Simulation summary

AlGaPt4 (space group Cmcm) was studied in r2SCAN, where its permittivity at 633 nm (ε1) equals 0.38 and its permittivity at 633 nm (ε2) equals 24. Within r²SCAN+rVV10, Re2SCl12 (space group P21/m) is found to have a distance to the next valence band of its spin of 0.00 eV.